crystal; symmetry; case; method; remark; result
H-terminated Si(100)-(2×1) (one H per dimer atom); -; "C atom (in C7H10Ru; bonded to H, 2 C and Ru; one of 4 alike) of the adsorbed product of the step Si-H* + Ru(EtCp)(dmpd) → Si-Ru(EtCp)* + Hdmpd (dmpd = 2,4-dimethylpentadienyl), θ = 0.85 nm⁻²"; PBEsol ΔSCF on r2SCAN+rVV10 geometries; "not checked against measurements; the product may have lower forms"; core-level C 1s binding-energy shift (relative to C bonded to H, 2 C and Ru in gaseous Ru(EtCp)(dmpd), 1.42, 1.43 and 2.20 Å from its heavy neighbours) -0.24 eV
the aqueous cleavage of the Sb-O bond of Sb(OH)2-OSb(OH)2 (a cluster model of the native oxide of a III-V compound of Sb) by H2O2 (keeping its O-O bond); -; 3 further explicit waters, etchant at 1 mol/L, associative path; r2SCAN-D4/SMD//B3LYP-D4; "this method missed its lab check; no saddle was found, so a constrained structure stands in for it"; Gibbs energy of the second transition state relative to the separated reactants (Sb-O breaks, 25 °C) 21.5 kJ/mol
bare TiN(100); -; "surface Ti atom (bonded to 5 N, and to N of the adsorbate; level with the adsorbate-free surface's top heavy atom; one of 3 alike) beside intact adsorbed ZrCp(NMe2)3, coverage 0.86 per nm²"; RPBE ΔSCF on r2SCAN+rVV10 geometries; its lab check passed, but had no case like this; core-level Ti 2p3/2 binding-energy shift (relative to the substrate's own line) 0.16 eV
V_O near the interface of an amorphous Al2O3 layer on bixbyite In2O3(001); -; in the amorphous Al2O3, 5.2 Å away from interface 1; HISS; "one site in one model; shallow levels aren't counted; the defect moves or rebonds away from this site; a nearby site is lower; a lower state of another sort isn't counted; a lower structure may be missing"; "stable charge with the Fermi level at the VBM of bixbyite In2O3 2 e; stable charge with the Fermi level at the CBM of bixbyite In2O3 1 e"
the gas-phase dissociative ionization e⁻ + HfFCl → HfCl⁺ + F + 2 e⁻; -; -; ωB97M-V//ωB97X-D3(BJ); "not checked against measurements; spin-contaminated"; thermochemical threshold energy at 0 K 13.80 eV
the reaction SiFI* → SiF* + I* on Si-terminated NiSi2(111); -; -; r2SCAN+rVV10//rev-vdW-DF2; not checked against measurements; reaction energy (each species adsorbed separately) -0.20 eV
Mo atom dissolved interstitially in amorphous HfAl2O5; -; in the +4 charge state, mean over the most stable site of each cell; DFT (r2SCAN); "this method missed its lab check; a learned potential made the glass"; distance from Mo to its nearest atom 2.01 Å
hexagonal lanthanum sesquioxide; -; silicon–oxygen defect pair (Si_{La}–O_{i}), most favourable atomic arrangement for each defect charge; DFT (r2SCAN); not checked against measurements; "lowest principal value of the elastic dipole (positive if it expands the crystal) (charge -1, Fermi level at the valence band top) -1.8 eV; middle principal value of the elastic dipole (positive if it expands the crystal) (charge -1, Fermi level at the valence band top) 2.2 eV; highest principal value of the elastic dipole (positive if it expands the crystal) (charge -1, Fermi level at the valence band top) 8.8 eV"
Cu (111), bare; -; trichloro(cyclopentadienyl)hafnium adsorbed, A = 0.88 nm² per cell; transition-state theory on rev-vdW-DF2//r2SCAN+rVV10; this method missed its lab check on desorption; "Arrhenius activation energy of molecular desorption (250 °C) 0.56 eV; log10 of the rate constant of molecular desorption in s⁻¹ (150 °C) 11.0; log10 of the rate constant of molecular desorption in s⁻¹ (250 °C) 12.3"
amorphous phase of In-Ga-Zn-O with 4:2:3 cation stoichiometry; -; "O atom (bonded to 1 In and 3 Zn; 3.74 Å from the defect) at interstitial H (charge -1; as H on metal; nearest metals In at 1.8 Å, Ga at 2.3 Å, Ga at 2.7 Å, Zn at 2.8 Å and Zn at 3.0 Å)"; DFT (r2SCAN); "such values missed their lab check; a learned potential made the glass; usually not the lowest form at this charge"; "quadrupole coupling C_Q of ¹⁷O 1.97 MHz; field-gradient asymmetry η 0.78"
SiO2 on (001) silicon (model 3); -; Si dangling bond (backed by three Si, a centre of the Pb family) with added OH near the interface, 0.9 Å on the silicon side of interface no. 1; hybrid DFT (HSE06); one site in one model; net spin moment (charge state 0) 0.00 μB
interstitial O at the asymmetric 40.5° grain boundary (5 -14 3)/(-5 -13 6) (Σ23) in bcc Mo; -; site ranked 17 of 86 from the most stable by a learned potential, 0.66 solute atoms per nm²; PBEsol + Landauer transport; the same calculation in r2SCAN missed its lab check on pure metals' clean boundaries; "specific resistance added to the clean boundary's 0.046 fΩ m²; specific resistance 0.938 fΩ m²; mean electron reflection probability (incident from the (5 -14 3) grain) 54.3 %; mean electron reflection probability (incident from the (-5 -13 6) grain) 53.8 %; Landauer conductance per area 0.5768 ×10¹⁵ S/m²"
zinc-blende gallium monoarsenide; F-43m; hydrogen in an interstitial position (H_{i}), most favourable atomic arrangement for each defect charge; hybrid DFT (HSE06); -; "transition level above valence band (+1/-1) 0.93 eV; pressure coefficient of the transition level's height above the valence band (+1/-1) -31 meV/GPa; pressure coefficient of the transition level's depth below the conduction band (+1/-1) 149 meV/GPa"
Al2O3 film on a cation-terminated (001) In0.5Ga0.5As substrate; -; "O atom (bonded to 3 Al at 1.75 to 1.98 Å; 2.6 Å from the defect's centre; 5.8 Å into the amorphous Al2O3 from the interface) at an O vacancy (charge 0; 4.5 Å into the amorphous Al2O3 from the interface) in a stack"; HSE06 ΔSCF; "atoms' shifts narrowly missed their lab check; one small model of the interface; the alloy is an ordered stand-in"; core-level O 1s binding-energy shift (relative to the same atom without the defect) -0.36 eV
dissociation of [Ga(C3H2O4)(H2O)4]⁺ into [Ga(C3H2O4)(OH)(H2O)3] and H⁺ in aqueous solution; -; ligand, in any protonation state: malonate; DLPNO-CCSD(T)/CBS//B3LYP-D4 plus ωB97M-V/SMD solvation with no outer waters and a literature proton hydration energy; "the same calculation in ωB97M-V/SMD missed its lab check; the method's mean absolute error on like measurements is 4.4 log units"; pKa at 25 °C 1.1
the aqueous cleavage of the Si-O bond of SiF3-OSO2OH (a cluster model of SiO2 in sulfuric acid) by HF2⁻; -; 3 further explicit waters, etchant at 1 mol/L, associative path; ωB97M-V/C-PCM//B3LYP-D4; this method missed its lab check; "Gibbs energy of the reactant complex relative to the separated reactants (25 °C) -61.9 kJ/mol; Gibbs energy of the first intermediate relative to the separated reactants (adduct, 25 °C) -94.8 kJ/mol; Gibbs energy of the second transition state relative to the separated reactants (Si-O forms, 25 °C) -74.9 kJ/mol; Gibbs energy of the second intermediate relative to the separated reactants (adduct, 25 °C) -90.3 kJ/mol; Gibbs energy of the third transition state relative to the separated reactants (Si-O breaks and 2 H transfers, 25 °C) -82.6 kJ/mol; Gibbs energy of the product complex relative to the separated reactants (25 °C) -124.1 kJ/mol"
Cu⁻ formation from gaseous Cu(N2) by electron attachment with loss of neutral N2; -; -; B2GP-PLYP-D3(BJ)//ωB97X-D3(BJ); not checked against measurements; thermochemical threshold energy at 0 K -1.05 eV
gaseous SiF(OSiH3); -; name: fluoro(siloxo)silicon; binary-encounter-Bethe (BEB) theory on Hartree-Fock orbitals with an ωB97M-V threshold; not checked against measurements; "peak total electron-impact ionization cross section 8.63 Å²; electron energy at the peak of the ionization cross section 78 eV"
antipolar orthorhombic (Pbca) HfO2 with Zr on 75% of the cation sites, with the dopants filling adjacent cation planes in turn, normal to the polar phase's c axis; -; stress-free, Zr24Hf8O64 cell; r2SCAN+rVV10; -; "shortest edge of the pseudocubic cell 5.022 Å; middle edge of the pseudocubic cell 5.075 Å; longest edge of the pseudocubic cell 5.250 Å"
beryllium-doped wurtzite ZnO (16.7% of cation sites); -; zero external stress, random alloy modelled by one Zn40Be8O48 SQS, no domain walls; DFT (LDA); not checked against measurements; "elastic constant C11 241 GPa; elastic constant C12 138 GPa; elastic constant C13 122 GPa; elastic constant C33 261 GPa; elastic constant C44 47 GPa"
amorphous phase of In-Ga-Zn-O with 2:3:1 cation stoichiometry; -; "O atom (neighbours Zn at 1.85 Å (which has 3 O), In at 2.06 Å (4 O), In at 2.10 Å (6 O); 3.24 Å from the defect) at an O vacancy holding one H (charge 0; as H on metal; the missing O was bonded to 1 In and 2 Ga; nearest metals In at 2.0 Å, Zn at 2.2 Å, In at 3.1 Å, Ga at 3.2 Å and Ga at 3.2 Å)"; HSE06 on r2SCAN geometries; "a learned potential made the glass; this form is never the stable one in HSE06"; "net s spin on the atom (in its PAW sphere) 0.008 electrons; net p spin on the atom (in its PAW sphere) 0.051 electrons"
amorphous phase of In-Ga-Zn-O with 3:1:1 cation stoichiometry; -; "O atom (bonded to 2 In and 1 Zn; 3.64 Å from the defect) at interstitial H (charge +1; as a hydroxyl; nearest metals In at 2.6 Å, In at 2.7 Å, Zn at 2.9 Å, In at 2.9 Å and In at 3.1 Å)"; DFT (r2SCAN); "not checked against measurements; a learned potential made the glass; without the cell's charged background, about 0.2 eV higher per unit of positive charge; with the core hole its sign may differ"; "initial-state O 1s binding-energy shift (relative to its element's mean in the defect-free film) -0.07 eV; initial-state O 1s binding-energy shift (relative to the same atom without the defect) 0.04 eV"
Al substituting for Hf at a (011)-oriented head-to-tail 90° domain wall in ferroelectric orthorhombic HfO2 (Pca21); -; twin domains related by (a,c,b), b and c interchanged, defect charge -1, site (0.5, 0.5, 0) of the nonpolar parent cell, 74 Å² of wall per defect; r2SCAN+rVV10; "not checked against measurements; the two domains differ here, though by symmetry they shouldn't; the periodic cell distorts the wall's potential step; uncorrected for its images' field, which can attract the wall"; size of its energy difference between the two domains 0.034 eV
an extra Cu atom in amorphous As2Se3; -; charge -1, Fermi level at mid-gap, mean over cells' lowest sites; PBEsol on r2SCAN geometries; "not checked against measurements; a learned potential made the glass; the guest binds to a flaw of the glass in some cells"; "solution energy (against bulk Cu) -0.20 eV; solution energy (against a free Cu atom) -4.27 eV"
subsurface interstitial O under the Si-terminated MnP-type RhSi(011) surface; -; axes b < a < c, 1.3 O atoms/nm², most stable site 2.15 to 4.3 Å deep; rev-vdW-DF2; a whole plane shifted sideways, so it may depend on the slab's size; "vibrational frequency of O in the fixed host (lowest of three modes) 227 cm⁻¹; vibrational frequency of O in the fixed host (middle of three modes) 309 cm⁻¹; vibrational frequency of O in the fixed host (highest of three modes) 719 cm⁻¹"
CH2CH* ⟶ CH2C* + H* at the Si-terminated (011) facet of PtSi (lattice constants b < a < c); -; -; rev-vdW-DF2; -; "C-H distance in the transition state (breaking bond) 1.91 Å; magnitude of the transition state's imaginary frequency (rigid slab) 980 cm-1; net Bader charge on the adsorbate in the transition state -1.15 e; zero-point correction to the forward barrier -0.21 eV"
Ni(CO)2(OH2) → Ni(CO)(OH2) + CO (gas phase); -; -; CCSD(T)//ωB97X-D3(BJ); "not checked against measurements; some of this molecule's thresholds have a large triples correction"; bond dissociation energy at 0 K 1.19 eV
amorphous SiO2 surface with 4.1 OH nm⁻²; -; etch step (*O)3Si(OH) + H2O(g) + H2O(g) → (*O)2Si(OH)2 + *OH + H2O(g) (H2O breaking the Si-O back bond, with a second H2O as the proton's relay), initial Si site coordination: 4 O at 1.59/1.61/1.64/1.65 Å, A_cell = 1.45 nm²; ωB97M-V//r2SCAN+rVV10 with a CCSD(T) cluster correction; "r2SCAN+rVV10 missed its lab check on barriers; a higher saddle may lie on the way; one patch of a glass that a learned potential made; one site of one small amorphous model; the surface is metastable, as it has a lower form"; "activation barrier (from the adsorbed state) 1.47 eV; transition-state energy (relative to the separated reactants) 0.22 eV; reverse barrier (from the adsorbed products) 1.84 eV"
zirconium monosilicide (ZrSi); Cmcm; chlorine in an interstitial position (Cl_{i}); DFT-PBEsol; not checked against measurements; "formation energy relative to that of Cl's most stable site (extreme Zr-rich limit, where a native defect costs no energy) 4.73 eV; formation energy relative to that of Cl's most stable site (extreme Si-rich limit, where a native defect costs no energy) 1.99 eV; formation energy relative to that of Cl's most stable site (chemical potentials midway between their two extremes) 2.78 eV"
free-standing ZrO2 slab (parent phase: polar orthorhombic Pca21, orientation: (100), cation layers: 6); -; polar axis ∥ c, double-sided H2O adsorption at 3 per 26 Å² per face; r2SCAN+rVV10; "not checked against measurements; some molecules are loosely bound and turn easily; sensitive to the arrangement of H; the k-mesh can miss a band edge"; "ionisation energy (face with the higher vacuum level) 6.70 eV; ionisation energy (face with the lower vacuum level) 6.66 eV; electron affinity (face with the higher vacuum level) 2.14 eV; electron affinity (face with the lower vacuum level) 2.10 eV; theoretical band gap (counting any surface states) 4.56 eV"
gaseous Zn(OAc)⁺; -; singlet, cation of: (acetato)zinc; ωB97X-D3(BJ); -; "zero-point energy 1.404 eV; lowest harmonic wavenumber 30 cm-1; highest harmonic wavenumber 3215 cm-1"
amorphous Ga2O3; -; "Ga atom (bonded to 4 O; 3.74 Å from the defect) at an O vacancy (charge 0; the missing O was bonded to 3 Ga; nearest metals Ga at 1.3 Å, Ga at 1.7 Å, Ga at 2.4 Å, Ga at 3.3 Å and Ga at 3.7 Å)"; DFT (r2SCAN); "such values missed their lab check; a learned potential made the glass; the sign means little, as η is near 1"; "quadrupole coupling C_Q of ⁷¹Ga -21.0 MHz; field-gradient asymmetry η 0.93"